Calculated properties

crystal; system; functional; remark; Si···O separation of the attacked centre and the guest molecule's O [angstrom]
organosilicate glass (SiCOH) with CH3/Si = 1/3 (Si₃₀C₁₀O₅₅H₃₀ model); reaction Si-CH3 + CH3OH → Si-OCH3 + CH4 of one molecule with one Si-CH3 bond, one representative 1.84 Å Si–C bond, first shell of attacked Si: 3 O + 1 C, of leaving C: 3 H + 1 Si at 109°, 111° and 112° from the bond, values for the reacted structure; r2SCAN+rVV10; the glass is a bond-switching model; 1.62